Computed values

amorphous InGaZnO4, In atom (with a share of the trapped electrons; neighbours O at 2.13, 2.15, 2.24, 2.31 and 2.52 Å; nearest metal In at 2.87 Å; 5.05 Å from the defect) at interstitial H (charge -1; as a hydroxyl; nearest metals Ga at 2.4 Å, Ga at 2.4 Å, Zn at 2.6 Å, Zn at 3.1 Å and Zn at 3.1 Å)
functional: r²SCAN
remark: such values missed their lab check, which had only other elements; a learned potential made the glass; metals trap two of the electrons, and in HSE06 such forms are almost never as stable as charge +1; includes a lasting rearrangement of the glass
quadrupole coupling C_Q of ¹¹⁵In: -253 MHz
field-gradient asymmetry η: 0.28

first transition state in the aqueous cleavage of the Si-O bond of SiF3-OAs(OH)2 (a cluster model of arsenic-doped oxide) by OH⁻, 3 further explicit waters, etchant at 1 mol/L, associative path; at this point: Si-O forms and H transfer
functional: B3LYP-D4/C-PCM
Si-O distance (bond to the leaving group): 1.583 Å
magnitude of the imaginary frequency: 98 cm-1
Si-O distance (forming bond): 2.579 Å
angle between the forming bond and the bond to the leaving group: 82 degrees

CH3F on clean Co(0001), molecular adsorbate, areal density 1.19 nm⁻²
functional: r2SCAN+rVV10
net Bader charge on the adsorbate: -0.04 e
work function change on adsorption: -0.76 eV
magnitude of the adsorbate's Hirshfeld spin moment: 0.03 μB

the reaction CH3C(O)NCH2* + O* → CH3C(O)NCH* + OH* on Ir(111)
functional: optB88-vdW//rev-vdW-DF2
remark: the same calculation in rev-vdW-DF2 missed its lab check
activation barrier from the separately adsorbed reactants: 1.43 eV

t-phase (P42/nmc) ZrO2 containing 6.25 at.% Sr on a cation basis and compensating V_O on 3.12% of the O sites, with Sr successively filling adjacent cation planes parallel to (001) of the polar phase, supercell of Zr30Sr2O62, σij = 0 for all components
functional: HSE06 on r2SCAN+rVV10 geometries
remark: not checked against measurements; the tetragonal cell is distorted, and is tetragonal only on average
highest filled level relative to the polar Pca21 phase's (aligned at the anions): 0.02 eV
lowest empty level relative to the polar Pca21 phase's (aligned at the anions): 0.18 eV

tetragonal ScCu2Si2 (scandium copper silicide) (I4/mmm, No. 139), (001) single crystal, transport along [100], fully diffuse surface scattering (p = 0)
functional: r2SCAN + a Boltzmann size-effect model
remark: not checked against measurements; its bulk resistivity comes from a calculation that missed its lab check
square-wire resistivity at 295 K (5 nm wide): 47.8 μΩ cm
square-wire resistivity at 295 K (10 nm wide): 28.5 μΩ cm
square-wire resistivity at 295 K (20 nm wide): 18.6 μΩ cm

Ru5Si3 (Pbam)
functional: optB88-vdW//rev-vdW-DF2
remark: not checked against measurements
harmonic free energy of formation at 200 °C: -0.354 eV/atom
harmonic free energy of formation at 300 °C: -0.357 eV/atom
harmonic free energy of formation at 400 °C: -0.360 eV/atom

clean Cu(111), reaction AlMe3 → C3H8Al* + H* (by C-H scission; AlMe3 = trimethylaluminium) at a full inhibitor layer of acetic acid (bound by AcOH → C2H3O2* + ½ H2; 6.7 per nm²), less one molecule per cell,, 1.48 nm² supercell, gas pressure 10 Pa
functional: transition-state theory on rev-vdW-DF2//r2SCAN+rVV10
remark: not checked against measurements; assumes that the H is carried off; the inhibitors move aside, over an unknown barrier; with estimated vibrations
log10 of the net rate per site in s⁻¹, ignoring competing reactions (150 °C): -8.1
log10 of the net rate per site in s⁻¹, ignoring competing reactions (250 °C): -6.6
log10 of the net rate per site in s⁻¹, ignoring competing reactions (350 °C): -5.6

sapphire (Al2O3), point defect P_{Al}, spin-polarized, total moment 1 μB at charge state +1 and 0 μB at charge state 0
functional: HSE06
remark: one charge is never the lowest (negative U); such energies were too low in their lab check
vertical emission energy if radiative (electron capture at charge +1): 1.88 eV
vertical photoionization energy (electron release from charge 0): 5.42 eV
vertical emission energy if radiative (hole capture at charge 0): 2.70 eV
vertical photoionization energy (hole release from charge +1): 6.24 eV

isolated neutral H–Xe atom pair, zero of energy at infinitely separated atoms, lowest electronic state obtained
functional: scalar-relativistic ωB97M-V
remark: not checked against measurements
interaction energy (0.25 Å apart): 720.9 eV
interaction energy (0.3 Å apart): 486.7 eV
interaction energy (0.35 Å apart): 339.5 eV
interaction energy (0.4 Å apart): 245.0 eV
interaction energy (0.45 Å apart): 182.5 eV
interaction energy (0.5 Å apart): 139.6 eV

the gas-phase dissociative ionization e⁻ + SiMe3(NC4H8) → SiMe3 + NC4H8⁺ (rearranged) + 2 e⁻, ligand: pyrrolidino
functional: B2GP-PLYP-D3(BJ)//ωB97X-D3(BJ)
remark: not checked against measurements
thermochemical threshold energy at 0 K: 9.23 eV

SiH4 adsorbed on bare InAs(110), coverage 0.64 per nm², intact
functional: r2SCAN+rVV10
shortest bond from adsorbate H to surface In: 2.41 Å
largest change in Si-H bond length on adsorption: 0.020 Å

otherwise H-covered Si (001)-2×1 surface with +3.0% in-plane lattice strain, reaction Cl* + H* → HCl(g) (recombinative desorption) at neighbouring atoms of two dimers in one row (Si-Cl and Si-H), in-plane supercell area 2.51 nm²
functional: HSE06-D3(BJ)//r2SCAN+rVV10
remark: r2SCAN+rVV10 missed its lab check on barriers
activation barrier: 2.95 eV
reverse barrier (from the adsorbed products): 0.11 eV
overall barrier (largest rise from any state to a later one, desorption included): 3.10 eV

(111) face of TiN with a full O adlayer, one-third H-capped, occupying the positions of the missing next N layer, C atom (in C5H9N2, which has no bond to the surface; bonded to 3 H and N; one of 2 alike) of reacted 1,3-dimethylimidazol-2-ylidene (turned into C5H9N2 (with H from the slab, with no bond to the surface)), 1.08 nm⁻² coverage
functional: PBEsol ΔSCF on r2SCAN+rVV10 geometries
remark: not checked against measurements; an idealized termination; other products may be lower; the hole is probably overscreened in this small cell; a charge-transfer final state, so the main line may lie higher
core-level C 1s binding-energy shift (relative to C bonded to 3 H and N in gaseous IMe, after adding the adsorbate-free surface's work function): -0.59 eV

SiH2* dissociation to SiH* and H* on the Co/Si-terminated CoSi(100) surface with 12.8 preadsorbed Si atoms per nm², slab cell with a surface area of 1.17 nm²
functional: harmonic transition-state theory on rev-vdW-DF2
remark: this method missed its lab check on clean surfaces' barriers; the surface itself rearranges; the layer rearranges into a higher form than its reference, and a lower one may exist
log10 of the backward rate constant in s⁻¹ (300 °C, per site at unit coverages): 8.6

Sn-substituted Pca2₁ HfO2, 6.25% of cation sites, no applied stress, one SQS realization with cell contents Hf30Sn2O64
functional: r2SCAN+rVV10
effective coordination number of Sn: 6.6
mean bond length of Sn: 2.117 Å
effective coordination number of Hf: 6.8
mean bond length of Hf: 2.131 Å
effective coordination number of O: 3.4
mean bond length of O: 2.129 Å

iridium cluster (n = 2) on a monolayer WS2 support, putative global minimum, unreacted with the surface
functional: PBEsol
remark: the same calculation in r2SCAN+rVV10 missed its lab check; rests on an intact structure that is metastable against reacting with the surface; the flat form isn't level
binding energy per atom against isolated adatoms (positive if bound): 0.33 eV
energy to detach one atom as an isolated adatom: 0.65 eV
energy per atom relative to the bulk metal: 4.31 eV
binding energy per atom against free atoms (positive if bound): 4.06 eV

a-InGaO (In:Ga = 1:1), Ga atom (bonded to 4 O; 3.16 Å from the defect) at an O vacancy (charge +2; the missing O was bonded to 2 In and 1 Ga; nearest metals In at 2.1 Å, In at 2.7 Å, Ga at 3.0 Å, Ga at 3.1 Å and Ga at 3.2 Å)
functional: r²SCAN
remark: such values missed their lab check; a learned potential made the glass; includes a lasting rearrangement of the glass
quadrupole coupling C_Q of ⁷¹Ga: 12.4 MHz
field-gradient asymmetry η: 0.65

gaseous tBuF, name: tert-butyl fluoride
functional: r2SCAN-D4//ωB97X-D3(BJ)
remark: this method's mean absolute error is over its lab check's limit
vertical ionization energy: 11.00 eV

wurtzite GaN with Sc on 50% of the cation sites, (0001) film at -3% biaxial strain, one quasi-random Ga24Sc24N48 cell
functional: r²SCAN
remark: not checked against measurements
lattice constant a: 3.282 Å
lattice constant c: 5.350 Å

wurtzite AlN co-doped with Sr (4.17% of cation sites) and Sn (4.17% of cation sites), σ = 0, Al44Sr2Sn2N48 SQS (one configuration), homogeneous P reversal, wurtzite → h-BN-like → inverted wurtzite
functional: r2SCAN+rVV10
remark: not checked against measurements
switching barrier: 270.1 meV per formula unit
energy of the reversed state relative to the start, with the dopants left in place: 7.9 meV per formula unit
spontaneous polarization (half the charge switched along c): 130.3 μC/cm²

interstitial C in a stack of orthorhombic Hf0.5Zr0.5O2 between TiN(111) electrodes with 5.6 more O per nm², 1.4 Å from the outermost electrode layer at interface 1, areal density 6.3×10¹³ cm⁻²
functional: PBEsol
remark: one site in one model; the defect moves or rebonds away from this site; the oxide holds a little charge at the Fermi level; only its sign was checked against measurements
shift of the electron barrier (positive if the effective work function rises): 0.12 eV

amorphous In-Ga-Zn oxide (In:Ga:Zn = 10:1:1), O atom (bonded to 3 In; 2.90 Å from the defect) at an O vacancy holding one H (charge -1; as H on metal; the missing O was bonded to 3 In; nearest metals Ga at 1.6 Å, In at 2.1 Å, In at 2.1 Å, In at 2.2 Å and In at 3.9 Å)
functional: r²SCAN
remark: such values missed their lab check; a learned potential made the glass; it may ionize in a larger cell; metals trap two of the electrons, and in HSE06 such forms are almost never as stable as charge +1
quadrupole coupling C_Q of ¹⁷O: 4.34 MHz
field-gradient asymmetry η: 0.45

methyl-terminated amorphous SiO2 with residual OH (2.8 Si-CH3 and 1.4 OH per nm²), a model of SiOCH, bis(acetylacetonato)dicarbonylruthenium adsorbed, in-plane cell area 1.45 nm²
functional: rev-vdW-DF2//r2SCAN+rVV10
remark: not checked against measurements; one patch of a glass that a learned potential made; the slab may have a lower form
molecular adsorption energy (negative if bound): -0.96 eV

an isolated pair of neutral N and Cu atoms, lowest electronic state found, head-on collision, by centre-of-mass energy
functional: scalar-relativistic Hartree-Fock
remark: not checked against measurements
distance of closest approach (at 3 eV): 1.464 Å
distance of closest approach (at 10 eV): 1.219 Å
distance of closest approach (at 30 eV): 0.977 Å
distance of closest approach (at 100 eV): 0.730 Å
distance of closest approach (at 300 eV): 0.543 Å
distance of closest approach (at 1000 eV): 0.3702 Å

gas-phase oxidative addition Ru(tmm)(CO)2 + SiH2Cl2 → Ru(SiH2Cl)(tmm)Cl(CO)2, tmm: trimethylenemethane
functional: PBE0-D3(BJ)//ωB97X-D3(BJ)
remark: the same calculation in ωB97M-V missed its lab check on activation energies
activation enthalpy at 298 K (from separated reactants, singlet path): -21.2 kJ/mol

180° domain wall of (100) orientation in Hf0.5Zr0.5O2 in its polar orthorhombic Pca2_1 structure, with the tetragonal pattern reversed and the polar layers in register, cations ordered in planes that alternate along c, at +2% biaxial strain across the polar axis
functional: HSE06 on r2SCAN+rVV10 geometries
remark: not checked against measurements
calculated band gap (of a single domain, on the supercell's k-mesh): 5.59 eV
calculated band gap (with the walls, on the supercell's k-mesh): 5.51 eV
valence band edge relative to a single domain's: 0.03 eV
conduction band edge relative to a single domain's: -0.05 eV

amorphous 1:2:1 indium-gallium-zinc oxide, Ga atom (bonded to 4 O at 1.82 to 1.87 Å), defect-free, melt-quenched sample 2
functional: r²SCAN
remark: such values missed their lab check; a learned potential made the glass
quadrupole coupling C_Q of ⁷¹Ga: -12.8 MHz
field-gradient asymmetry η: 0.78

dissociation of adsorbed CHNH into adsorbed CH and NH on the Si-terminated NiSi2(111) surface
functional: rev-vdW-DF2
remark: not checked against measurements
reaction energy (each species adsorbed separately): 0.56 eV

triclinic HfZrO4 (hafnium zirconium oxide) (P-1, No. 2), point defect Li_{i}, alloy with an ordered atomic arrangement
functional: DD-RSH-CAM
remark: a lower state may be missing; the carriers may be the host's own; this method missed its lab check on levels
zero phonon line (hole capture at charge 0): 5.89 eV
relaxation energy (hole capture at charge 0): 0.99 eV
emission peak if radiative (hole capture at charge 0): 4.90 eV
emission width at 300 K (hole capture at charge 0): 0.66 eV

β-Si3N4(0001) with surface densities of 6.0 nm⁻² for NH2 and 6.0 nm⁻² for NH, band of the antisymmetric Si-N stretch of N bonded to Hf and two Si (one mode per cell) at the reacting site after the step N-H* + Hf(OMe)4 → N-Hf(OMe)3* + MeOH, 1.5 nm² per periodic cell
functional: PBEsol
remark: the product may have lower forms
mean length of the stretching bonds: 1.691 Å

amorphous In-Ga-Zn oxide (In:Ga:Zn = 1:3:2), Ga atom (bonded to 4 O; 3.68 Å from the defect) at interstitial H (charge -1; as H on metal; nearest metals Ga at 1.6 Å, Ga at 2.5 Å, Zn at 2.8 Å, Zn at 2.9 Å and Zn at 3.4 Å)
functional: LAK on r2SCAN geometries
remark: such values missed their lab check; a learned potential made the glass; usually not the lowest form at this charge; includes a lasting rearrangement of the glass
quadrupole coupling C_Q of ⁷¹Ga: 19.8 MHz